Computed values

At the DFT (r2SCAN) level, ScCuZn₂ (Fm3̄m) shows a ΔHf of -0.28 eV/atom.